First-principles data

With DD-r2SCANH with spin-orbit coupling, we obtain for TlTi<sub>2</sub>P<sub>3</sub>O<sub>12</sub> [R-3c] a computed E<sub>g</sub> of 5.17 eV.
Calculations on GeTe [Cmc2<sub>1</sub>] with HSE06 yield a computed E<sub>g</sub> of 0.69 eV. In the lab, GeTe (amorphous) shows an optical gap of 0.7 eV (amorphous).
Calculations on Cd<sub>2</sub>K<sub>2</sub>Si<sub>2</sub>O<sub>7</sub> [P-31m] with HSE06 yield a computed E<sub>g</sub> of 4.40 eV.
Calculations on LuGe3 [Cmcm] with r2SCAN+rVV10 yield a computed E<sub>g</sub> of 0.00 eV.